Relaxed structures from a DFT study of interstitial H near the interface of SiO2 on the polar faces of Al0.25Ga0.75N

They can include metastable forms and reference structures, such as a clean host or a free molecule. Learned potentials proposed many of the starting structures, and made any amorphous part.

A periodic cell (Al20Ga59H7N75O73Si33, charge +1), relaxed in r2SCAN:
267
Lattice="11.4786 0 0 -0.4415 11.4701 0 0.8757 -0.6175 24.9292" pbc="T T T"
N 2.298 8.828 0.44
N 8.493 7.168 0.487
N 4.62 11.051 0.575
N 9.402 4.146 0.676
N 6.242 4.882 0.74
N 3.296 5.705 0.708
N 0.16 6.434 0.69
N 5.422 7.92 0.675
N 1.034 3.382 0.84
N 10.753 9.549 0.835
N 7.778 10.312 0.835
N 1.877 0.404 0.86
N 10.373 1.126 0.927
N 7.223 1.891 0.862
N 4.132 2.684 0.949
Ga 8.031 5.395 1.242
Ga 10.292 7.698 1.218
Ga 4.094 9.287 1.2
Ga 6.787 0.072 1.337
Ga 3.742 0.835 1.295
Ga 11.154 4.687 1.323
Ga 1.92 7.017 1.251
Ga 7.216 8.503 1.295
Al 1.049 10.054 1.267
Al 0.593 1.646 1.45
Ga 9.01 2.382 1.394
Ga 2.785 3.964 1.414
Al 5.019 6.161 1.363
Al 9.483 10.843 1.416
Ga 5.909 3.158 1.49
N 8.032 5.433 3.235
N 1.971 6.993 3.245
N 10.273 7.703 3.2
N 7.157 8.468 3.246
N 4.105 9.21 3.211
N 1.1 9.968 3.19
N 6.77 0.073 3.295
N 3.724 0.839 3.278
N 0.626 1.63 3.317
N 8.969 2.392 3.342
N 11.169 4.674 3.274
N 5.004 6.201 3.269
N 9.442 10.779 3.294
N 5.905 3.191 3.407
N 2.807 3.981 3.353
Al 5.422 7.97 3.846
Ga 10.778 9.483 3.837
Ga 1.948 0.311 3.861
Ga 10.32 1.108 3.906
Ga 4.118 2.638 3.932
Ga 1.031 3.424 3.933
Ga 9.391 4.196 3.908
Al 6.317 4.96 3.908
Al 3.261 5.73 3.896
Ga 0.163 6.465 3.857
Ga 8.513 7.205 3.873
Al 2.38 8.74 3.86
Ga 7.659 10.257 3.893
Ga 4.569 11.003 3.901
Ga 7.205 1.859 3.953
N 1.935 0.318 5.819
N 10.311 1.093 5.846
N 6.322 4.951 5.812
N 3.231 5.728 5.808
N 0.182 6.429 5.84
N 8.519 7.223 5.833
N 5.411 8.001 5.763
N 2.4 8.709 5.792
N 10.767 9.487 5.79
N 7.185 1.821 5.898
N 4.11 2.627 5.884
N 0.997 3.428 5.872
N 9.441 4.197 5.861
N 7.619 10.286 5.859
N 4.591 10.986 5.883
Ga 0.606 1.607 6.439
Ga 8.979 2.383 6.43
Al 11.18 4.676 6.439
Al 1.923 6.954 6.405
Ga 10.298 7.717 6.434
Al 4.134 9.223 6.42
Ga 1.05 9.997 6.415
Ga 9.429 10.759 6.414
Al 6.765 0.065 6.455
Ga 3.695 0.823 6.463
Ga 5.891 3.168 6.476
Ga 2.781 3.934 6.454
Ga 8.079 5.443 6.5
Ga 5.007 6.224 6.486
Ga 7.172 8.48 6.469
N 11.181 4.638 8.331
N 1.926 6.922 8.316
N 4.169 9.186 8.34
N 6.763 0.078 8.362
N 0.632 1.559 8.388
N 8.975 2.37 8.356
N 2.815 3.881 8.409
N 10.266 7.737 8.39
N 7.126 8.449 8.444
N 1.054 10.044 8.384
N 9.439 10.743 8.359
N 3.661 0.857 8.457
N 5.857 3.204 8.45
N 8.034 5.419 8.462
N 5.057 6.214 8.493
Ga 10.297 1.081 8.938
Ga 0.11 6.434 8.925
Ga 2.371 8.72 8.892
Al 1.907 0.32 8.967
Ga 7.212 1.89 8.98
Al 4.123 2.653 8.961
Ga 1.025 3.364 9.026
Ga 9.415 4.147 9.011
Ga 3.274 5.654 9.027
Ga 10.766 9.499 9.037
Ga 7.667 10.241 8.953
Ga 4.565 10.983 8.955
Al 6.324 4.932 9.123
Ga 8.507 7.214 9.092
Al 5.418 7.972 9.132
N 10.285 1.096 10.849
N 2.349 8.642 10.837
N 1.913 0.316 10.915
N 7.263 1.875 10.937
N 4.113 2.649 10.855
N 9.43 4.085 10.931
N 0.14 6.458 10.852
N 7.703 10.246 10.885
N 0.996 3.273 10.983
N 3.204 5.676 11.027
N 8.52 7.225 11.044
N 10.805 9.539 11.046
N 4.533 10.956 10.972
N 6.324 4.906 11.099
N 5.336 8.043 11.129
Ga 3.699 0.862 11.227
Al 1.865 6.905 11.171
Ga 6.809 0.048 11.379
Al 0.528 1.506 11.53
Al 9.026 2.347 11.537
Ga 5.872 3.064 11.547
Ga 11.197 4.647 11.526
Ga 1.147 9.985 11.528
Ga 9.438 10.81 11.493
Ga 2.737 3.856 11.681
Ga 8.174 5.393 11.681
Ga 10.319 7.707 11.729
Ga 7.201 8.513 11.677
Al 3.929 9.276 11.652
Ga 4.975 6.188 11.809
O 11.704 0.91 13.144
O 2.719 9.711 13.09
O 6.929 0.068 13.21
O 9.325 2.155 13.236
H 2.815 3.749 13.196
H 10.516 7.856 13.241
H 6.15 1.212 13.313
O 5.471 2.03 13.25
O 11.426 5.153 13.253
O 8.742 5.331 13.395
O 7.387 9.023 13.433
O 5.023 6.05 13.637
O 9.043 11.079 13.757
Si 10.31 1.104 13.956
Si 7.458 10.505 14.029
Si 10.135 5.29 14.204
O 3.565 7.883 14.724
Si 3.069 9.406 14.701
Si 5.331 2.495 14.86
O 6.474 3.634 14.915
O 4.301 10.421 14.915
Si 4.25 6.439 15.003
O 3.812 2.909 15.122
O 10.203 4.049 15.234
O 3.005 5.398 15.247
O 10.193 6.602 15.194
O 10.699 1.515 15.468
O 6.878 10.61 15.536
O 1.222 3.328 15.682
O 5.729 1.226 15.757
Si 2.728 3.909 15.828
O 1.91 9.58 15.812
Si 5.807 -0.386 15.936
Si 11.135 3.006 16.009
O 7.877 5.683 15.988
Si 7.263 4.188 16.218
Si 9.075 6.764 16.338
O 5.164 6.561 16.371
O 8.724 8.357 16.516
O 10.975 9.765 16.68
O 8.257 3.058 16.794
Si 1.019 9.459 17.182
O 6.088 4.322 17.33
O 3.082 3.917 17.38
Si 9.529 9.486 17.378
O 4.923 10.624 17.399
O 10.736 3.094 17.588
O 8.645 10.825 17.649
Si 5.688 5.832 17.761
O 9.587 6.306 17.804
O 1.103 7.995 17.921
Si 9.192 3.025 18.132
O 1.518 10.591 18.252
O 7.019 6.387 18.555
Si 3.202 4.7 18.773
O 4.46 5.731 18.794
O 8.985 1.657 18.944
O 9.918 8.98 18.871
Si 5.43 -0.39 18.959
Si 8.536 0.113 19.003
O 1.887 5.614 18.977
Si 8.535 5.875 18.968
O 4.534 0.953 19.14
O 8.712 4.259 19.082
O 6.956 0.03 19.189
Si 1.429 7.135 19.287
Si 1.745 -0.307 19.773
O 3.449 3.497 19.807
O 4.523 9.782 19.826
O 2.136 1.251 19.958
O 2.651 7.898 20.011
Si 3.62 1.919 20.093
Si 10.014 9.896 20.216
O 11.249 10.926 20.186
O 8.974 6.571 20.346
O 11.641 6.94 20.297
O 8.71 10.832 20.303
Si 3.323 9.173 20.74
O 2.217 10.353 20.833
Si 10.267 7.183 21.106
O 10.133 8.778 21.357
O 4.353 1.939 21.527
O 5.801 -0.237 22.07
O 3.672 8.698 22.26
Si 5.257 1.17 22.601
O 10.172 6.49 22.602
O 6.167 8.632 23.146
O 5.366 4.185 23.219
O 1.582 7.3 23.217
O 11.497 4.255 23.274
O 2.763 4.692 23.328
O 6.455 1.934 23.389
O 10.192 1.905 23.375
O 8.795 4.112 23.369
O 7.417 6.25 23.384
O 1.553 0.875 23.488
O 4.689 6.604 23.525
Si 2.709 8.378 23.546
Ga 6.021 10.37 23.506
O 8.207 -0.565 23.559
O 8.742 8.325 23.555
O 10.343 10.346 23.631
O 4.136 0.637 23.729
Ga 7.033 3.719 23.719
Ga 1.198 5.564 23.661
Si 8.974 6.74 23.675
O 1.99 9.852 23.675
Si 10.217 3.452 23.784
Si 4.213 5.069 23.831
Si 6.162 7.229 23.822
Ga 11.286 0.591 23.872
Si 2.717 -0.065 24.025
Si 8.866 9.852 23.992
H 1.939 2.75 24.743
H 11.575 9.026 24.743
H 8.058 1.248 24.766
H 5.107 2.113 24.865

A periodic cell (Al20Ga59H7N75O73Si33, charge -1), relaxed in r2SCAN:
267
Lattice="11.4786 0 0 -0.4415 11.4701 0 0.8757 -0.6175 24.9292" pbc="T T T"
N 2.273 8.841 0.413
N 8.47 7.187 0.482
N 4.595 11.057 0.548
N 9.373 4.159 0.646
N 5.404 7.928 0.65
N 6.22 4.895 0.711
N 3.273 5.718 0.678
N 0.133 6.446 0.661
N 1.844 0.411 0.832
N 7.195 1.903 0.831
N 1.006 3.394 0.809
N 10.727 9.562 0.806
N 7.753 10.321 0.8
N 10.345 1.139 0.898
N 4.104 2.699 0.921
Ga 8.005 5.407 1.234
Ga 1.894 7.026 1.233
Ga 10.269 7.711 1.21
Ga 4.069 9.293 1.186
Ga 6.763 0.084 1.32
Ga 3.713 0.848 1.274
Ga 11.126 4.699 1.305
Al 4.994 6.171 1.348
Ga 7.19 8.517 1.29
Al 1.021 10.064 1.256
Al 0.565 1.659 1.431
Ga 8.979 2.395 1.375
Ga 2.757 3.977 1.394
Al 9.455 10.855 1.396
Ga 5.881 3.169 1.47
N 3.691 0.852 3.241
N 11.134 4.687 3.244
N 7.996 5.443 3.212
N 4.972 6.211 3.244
N 1.94 7.003 3.214
N 10.24 7.714 3.178
N 7.122 8.481 3.226
N 4.072 9.218 3.178
N 1.066 9.978 3.163
N 6.736 0.087 3.262
N 0.593 1.647 3.288
N 8.932 2.407 3.312
N 2.774 3.996 3.32
N 9.405 10.792 3.264
N 5.872 3.204 3.376
Ga 1.916 0.326 3.847
Ga 0.131 6.475 3.847
Al 5.386 7.98 3.84
Al 2.346 8.75 3.845
Ga 10.741 9.498 3.826
Ga 10.284 1.124 3.887
Ga 7.167 1.873 3.944
Ga 4.084 2.651 3.919
Ga 1 3.441 3.921
Ga 9.358 4.208 3.899
Al 6.281 4.968 3.904
Al 3.228 5.739 3.887
Ga 8.477 7.215 3.863
Ga 7.62 10.273 3.883
Ga 4.533 11.016 3.885
N 5.369 8.011 5.742
N 1.894 0.332 5.781
N 10.265 1.112 5.81
N 4.069 2.642 5.846
N 0.96 3.451 5.843
N 9.402 4.212 5.839
N 6.28 4.957 5.795
N 3.191 5.738 5.785
N 0.147 6.44 5.813
N 8.475 7.23 5.807
N 2.361 8.718 5.758
N 10.719 9.5 5.764
N 7.568 10.3 5.829
N 4.548 10.996 5.838
N 7.139 1.833 5.874
Ga 0.565 1.626 6.415
Ga 8.931 2.397 6.425
Al 11.142 4.689 6.437
Al 1.889 6.966 6.399
Ga 10.255 7.722 6.416
Al 4.093 9.242 6.42
Ga 1.012 10.011 6.397
Ga 9.377 10.781 6.393
Al 6.706 0.077 6.454
Ga 3.66 0.838 6.462
Ga 5.836 3.175 6.496
Ga 2.749 3.94 6.469
Ga 8.032 5.449 6.5
Ga 4.964 6.232 6.492
Ga 7.129 8.492 6.46
N 6.691 0.091 8.336
N 0.579 1.592 8.333
N 8.926 2.39 8.337
N 11.135 4.661 8.319
N 1.887 6.935 8.294
N 4.121 9.201 8.315
N 1.001 10.055 8.342
N 9.368 10.771 8.319
N 3.617 0.875 8.392
N 5.801 3.206 8.448
N 2.781 3.888 8.407
N 7.983 5.424 8.449
N 10.214 7.731 8.354
N 7.086 8.459 8.416
N 5.013 6.22 8.475
Al 1.882 0.364 8.947
Ga 10.259 1.105 8.921
Ga 0.081 6.454 8.927
Ga 2.334 8.737 8.882
Ga 7.588 10.269 8.941
Ga 7.159 1.887 8.98
Ga 0.99 3.379 9.021
Ga 9.37 4.159 9.017
Ga 10.686 9.511 8.961
Al 4.063 2.622 9.056
Al 6.271 4.934 9.138
Ga 3.231 5.664 9.055
Ga 8.456 7.218 9.086
Al 5.37 7.988 9.12
Ga 4.47 11.02 9.052
N 1.757 0.342 10.779
N 10.215 1.127 10.826
N 11.59 6.485 10.847
N 2.281 8.704 10.834
N 7.217 1.872 10.916
N 4.064 2.678 10.897
N 9.39 4.101 10.938
N 10.673 9.516 10.945
N 7.639 10.263 10.862
N 0.954 3.299 10.962
N 3.16 5.731 11.037
N 8.477 7.222 11.032
N 4.488 10.913 10.968
N 6.3 4.925 11.107
N 5.322 8.009 11.078
Al 1.828 6.963 11.229
Ga 0.996 10.058 11.224
Ga 6.686 0.042 11.368
Ga 9.368 10.834 11.419
Al 0.497 1.512 11.476
Al 8.959 2.354 11.534
Ga 5.802 3.062 11.513
Ga 11.175 4.661 11.509
Ga 7.152 8.526 11.64
Ga 2.732 3.838 11.683
Ga 8.134 5.402 11.702
Ga 10.264 7.723 11.698
Al 3.939 9.253 11.664
Ga 4.943 6.204 11.815
Ga 3.517 0.823 12.086
O 11.66 0.965 13.101
O 6.937 0.085 13.202
O 9.264 2.168 13.244
H 2.674 3.937 13.206
O 11.409 5.175 13.238
H 10.466 7.89 13.209
O 3.123 9.116 13.244
H 6.345 1.321 13.317
O 5.752 2.204 13.3
O 8.729 5.346 13.427
O 7.379 9.032 13.401
O 5.008 6.203 13.67
O 9.045 11.088 13.745
Si 10.287 1.123 13.922
Si 7.467 10.514 13.993
Si 10.137 5.291 14.208
Si 3.263 9.257 14.849
Si 5.426 2.528 14.886
O 4.283 10.491 15.047
O 3.889 2.91 15.088
O 6.49 3.715 15.115
Si 4.4 6.4 15.15
O 10.226 6.593 15.221
O 10.266 4.054 15.251
O 3.096 5.405 15.309
O 10.725 1.519 15.437
O 3.877 7.896 15.419
O 6.928 10.609 15.52
O 1.3 3.324 15.677
O 5.825 1.259 15.789
Si 2.813 3.892 15.812
O 1.919 9.489 15.768
Si 5.881 -0.353 15.96
Si 11.211 2.989 15.978
O 8.019 5.573 16.162
Si 7.377 4.091 16.392
O 5.411 6.237 16.444
Si 9.167 6.715 16.417
O 8.75 8.294 16.591
O 10.993 9.729 16.715
O 8.398 2.929 16.851
Si 1.062 9.42 17.143
O 3.199 3.869 17.371
Si 9.556 9.439 17.423
O 5.113 10.659 17.462
O 10.879 3.039 17.583
O 6.327 4.155 17.637
O 8.659 10.768 17.724
Si 5.854 5.679 17.91
O 9.737 6.308 17.884
O 1.131 7.985 17.951
Si 9.358 2.947 18.17
O 1.579 10.572 18.196
O 7.158 6.314 18.696
Si 3.278 4.667 18.757
O 1.975 5.607 18.921
O 4.566 5.656 18.875
O 9.953 8.923 18.913
Si 5.537 -0.369 19.011
O 9.171 1.596 19.023
Si 8.695 5.817 19.032
Si 8.618 0.084 19.087
O 8.91 4.203 19.112
O 4.597 0.949 19.168
O 7.041 0.096 19.327
Si 1.517 7.115 19.282
Si 1.796 -0.336 19.711
O 3.445 3.475 19.817
O 2.17 1.222 19.914
O 4.609 9.787 19.852
O 2.759 7.873 19.986
Si 3.642 1.902 20.085
O 11.301 10.905 20.133
Si 10.093 9.849 20.239
O 9.123 6.501 20.423
O 11.776 6.882 20.352
O 8.778 10.765 20.376
Si 3.388 9.166 20.725
O 2.26 10.325 20.779
Si 10.405 7.15 21.16
O 10.294 8.749 21.384
O 4.336 1.938 21.538
O 5.781 -0.237 22.071
O 3.685 8.709 22.263
Si 5.244 1.171 22.603
O 10.255 6.501 22.678
O 6.183 8.634 23.118
O 5.349 4.185 23.196
O 1.579 7.309 23.185
O 10.168 1.911 23.344
O 8.78 4.112 23.326
O 11.501 4.23 23.251
O 2.749 4.718 23.294
O 6.446 1.94 23.376
O 7.434 6.265 23.366
O 8.185 -0.556 23.527
O 1.534 0.886 23.454
O 4.699 6.606 23.493
O 8.756 8.342 23.502
Si 2.693 8.395 23.529
Ga 6.001 10.364 23.503
Ga 1.173 5.573 23.64
O 1.967 9.866 23.629
O 10.321 10.369 23.596
O 4.117 0.641 23.723
Ga 7.02 3.729 23.703
Si 8.988 6.764 23.675
Si 10.198 3.457 23.759
Si 4.2 5.08 23.806
Si 6.166 7.233 23.801
Ga 11.268 0.608 23.854
Si 2.692 -0.056 24.004
Si 8.848 9.866 23.962
H 8.028 1.258 24.735
H 1.909 2.764 24.713
H 11.55 9.033 24.714
H 5.078 2.134 24.839

A periodic cell (Al20Ga59H7N75O73Si33, charge +1), relaxed in r2SCAN:
267
Lattice="11.4786 0 0 -0.4415 11.4701 0 0.8757 -0.6175 24.9292" pbc="T T T"
N 2.3 8.831 0.45
N 8.495 7.167 0.494
N 4.626 11.056 0.587
N 9.406 4.148 0.69
N 3.296 5.709 0.726
N 0.162 6.438 0.711
N 5.423 7.925 0.689
N 6.243 4.885 0.752
N 7.787 10.319 0.848
N 1.881 0.407 0.869
N 10.376 1.125 0.935
N 7.228 1.896 0.873
N 1.036 3.386 0.854
N 10.756 9.557 0.85
N 4.136 2.689 0.957
Ga 10.294 7.705 1.233
Ga 4.096 9.294 1.214
Ga 3.746 0.84 1.307
Ga 11.156 4.691 1.342
Ga 8.033 5.397 1.255
Ga 1.923 7.025 1.268
Ga 7.221 8.509 1.306
Al 1.054 10.058 1.283
Ga 6.794 0.077 1.351
Ga 9.016 2.384 1.41
Ga 2.788 3.966 1.429
Al 5.022 6.167 1.378
Al 9.487 10.848 1.441
Al 0.596 1.648 1.461
Ga 5.912 3.162 1.503
N 8.04 5.442 3.249
N 10.279 7.716 3.218
N 4.111 9.221 3.223
N 1.105 9.979 3.205
N 6.78 0.083 3.307
N 3.73 0.849 3.288
N 0.63 1.638 3.328
N 11.174 4.684 3.292
N 5.012 6.213 3.282
N 1.977 7.008 3.261
N 7.165 8.48 3.261
N 9.449 10.79 3.318
N 8.979 2.399 3.358
N 5.914 3.2 3.419
N 2.812 3.991 3.366
Ga 1.954 0.323 3.875
Ga 10.329 1.118 3.933
Ga 4.126 2.647 3.944
Ga 1.036 3.43 3.948
Ga 9.396 4.204 3.927
Al 6.324 4.971 3.921
Al 3.267 5.743 3.906
Ga 0.169 6.476 3.872
Ga 8.519 7.216 3.889
Al 5.428 7.983 3.862
Al 2.388 8.755 3.879
Ga 10.787 9.496 3.862
Ga 7.666 10.268 3.916
Ga 4.577 11.015 3.913
Ga 7.215 1.868 3.969
N 1.944 0.337 5.829
N 6.332 4.969 5.823
N 3.239 5.751 5.815
N 5.421 8.022 5.78
N 2.412 8.733 5.813
N 10.781 9.509 5.819
N 10.325 1.108 5.878
N 7.199 1.835 5.913
N 4.121 2.644 5.891
N 1.001 3.438 5.886
N 9.448 4.208 5.883
N 0.193 6.445 5.855
N 8.529 7.239 5.85
N 7.631 10.305 5.884
N 4.605 11.004 5.888
Al 1.935 6.978 6.417
Ga 10.31 7.735 6.449
Al 4.149 9.251 6.447
Ga 1.066 10.026 6.446
Ga 9.439 10.776 6.45
Al 6.77 0.083 6.479
Ga 3.707 0.835 6.475
Ga 0.624 1.617 6.472
Ga 8.987 2.394 6.459
Ga 5.903 3.183 6.484
Ga 2.788 3.954 6.451
Al 11.191 4.692 6.453
Ga 8.087 5.458 6.515
Ga 5.017 6.243 6.496
Ga 7.182 8.499 6.488
N 11.193 4.661 8.347
N 1.94 6.954 8.326
N 6.766 0.104 8.385
N 3.681 0.878 8.44
N 0.656 1.57 8.431
N 8.986 2.38 8.395
N 5.873 3.221 8.449
N 2.819 3.912 8.395
N 10.284 7.762 8.405
N 4.19 9.227 8.369
N 1.081 10.087 8.42
N 9.449 10.765 8.406
N 8.046 5.438 8.48
N 5.069 6.24 8.501
N 7.141 8.472 8.462
Al 4.124 2.669 8.939
Ga 0.13 6.46 8.932
Ga 2.394 8.752 8.91
Al 1.968 0.359 9.043
Ga 10.321 1.103 8.972
Ga 7.208 1.904 9.017
Ga 1.045 3.386 9.034
Ga 9.428 4.167 9.016
Ga 3.285 5.677 9.027
Ga 7.655 10.271 8.984
Ga 4.568 11.036 9.025
Al 6.326 4.946 9.13
Ga 8.523 7.237 9.099
Al 5.43 8 9.146
Ga 10.801 9.52 9.051
N 4.093 2.718 10.781
N 2.376 8.678 10.85
N 10.303 1.117 10.919
N 9.451 4.096 10.948
N 0.165 6.488 10.863
N 7.689 10.279 10.914
N 1.997 0.378 11
N 7.265 1.911 10.987
N 1.002 3.3 10.991
N 3.215 5.712 11.022
N 4.547 11.017 11.033
N 6.325 4.925 11.101
N 8.544 7.241 11.051
N 5.353 8.072 11.149
N 10.851 9.56 11.068
Al 1.891 6.947 11.176
Ga 9.443 10.791 11.428
Ga 6.799 0.104 11.531
Ga 3.81 0.992 11.504
Al 9.019 2.365 11.497
Ga 11.228 4.68 11.508
Al 0.58 1.532 11.558
Ga 5.819 3.081 11.581
Ga 8.162 5.412 11.649
Ga 1.202 10.037 11.582
Ga 2.764 3.887 11.658
Ga 10.343 7.731 11.736
Ga 7.219 8.531 11.691
Al 3.952 9.325 11.653
Ga 4.982 6.211 11.803
O 5.078 1.98 13.041
O 2.64 9.77 13.095
O 11.748 0.946 13.194
H 2.8 3.773 13.178
O 7.046 0.016 13.302
O 9.347 2.119 13.324
O 11.421 5.161 13.255
H 10.519 7.836 13.257
O 8.718 5.215 13.369
O 7.512 8.935 13.46
O 5.011 6.038 13.633
H 9.294 2.896 13.945
O 9.115 11.015 13.853
Si 10.399 0.946 14.045
Si 7.5 10.414 14.077
Si 10.114 5.26 14.168
Si 5.205 2.292 14.647
O 3.306 7.734 14.574
Si 2.997 9.308 14.666
O 6.397 3.431 14.752
O 4.373 10.112 14.865
Si 4.155 6.393 14.953
O 10.111 3.878 15.06
O 3.737 2.755 15.15
O 3.002 5.275 15.242
O 10.144 6.488 15.229
O 10.675 1.448 15.54
O 5.621 1.049 15.579
O 6.883 10.47 15.579
O 1.146 3.307 15.654
Si 2.698 3.796 15.821
O 1.9 9.551 15.823
O 7.756 5.612 15.87
Si 5.343 10.939 15.864
Si 11.085 2.979 16.005
Si 7.097 4.113 16.059
O 5.044 6.634 16.328
Si 8.954 6.671 16.302
O 8.671 8.274 16.485
O 10.942 9.673 16.634
O 8.125 3.047 16.713
O 5.894 4.311 17.122
Si 0.983 9.4 17.173
Si 9.494 9.404 17.336
O 4.825 10.571 17.338
O 2.946 3.81 17.392
O 10.598 3.165 17.537
O 8.633 10.759 17.586
Si 5.563 5.807 17.663
O 9.448 6.183 17.76
O 1.072 7.937 17.909
Si 9.046 3.004 18.062
O 1.448 10.543 18.245
O 6.9 6.308 18.482
O 4.36 5.668 18.717
O 8.903 1.602 18.819
Si 3.113 4.627 18.759
O 9.877 8.921 18.835
Si 5.362 -0.447 18.895
Si 8.478 0.052 18.915
Si 8.4 5.799 18.94
O 1.806 5.549 18.993
O 6.901 -0.054 19.092
O 4.488 0.906 19.114
O 8.535 4.18 19.063
Si 1.371 7.081 19.286
Si 1.692 -0.362 19.772
O 3.401 3.446 19.807
O 4.459 9.739 19.79
O 2.098 1.192 19.962
O 2.598 7.833 20.015
Si 3.585 1.865 20.084
Si 9.947 9.853 20.177
O 8.654 10.805 20.23
O 11.194 10.87 20.18
O 8.883 6.509 20.298
O 11.557 6.916 20.268
Si 3.277 9.12 20.725
O 2.16 10.288 20.822
Si 10.171 7.14 21.065
O 10.012 8.733 21.319
O 4.341 1.897 21.505
O 5.798 -0.256 22.074
O 3.652 8.663 22.242
Si 5.253 1.156 22.593
O 10.103 6.462 22.564
O 5.355 4.176 23.237
O 1.563 7.305 23.238
O 6.153 8.632 23.158
O 11.483 4.276 23.285
O 2.758 4.692 23.347
O 6.453 1.929 23.373
O 10.205 1.909 23.384
O 8.786 4.101 23.386
O 7.4 6.247 23.399
O 1.555 0.874 23.498
O 4.681 6.602 23.542
Ga 6.025 10.372 23.518
O 8.212 -0.568 23.566
O 8.737 8.321 23.579
Si 2.705 8.374 23.551
O 10.347 10.341 23.62
O 4.139 0.642 23.735
Ga 7.025 3.71 23.73
Ga 1.197 5.566 23.683
Si 8.957 6.734 23.683
O 2.007 9.855 23.675
Si 10.215 3.454 23.799
Si 6.152 7.231 23.839
Ga 11.288 0.585 23.881
Si 4.208 5.067 23.85
Si 2.723 -0.062 24.035
Si 8.873 9.851 24.002
H 8.066 1.252 24.776
H 1.941 2.757 24.758
H 11.576 9.034 24.758
H 5.106 2.116 24.872
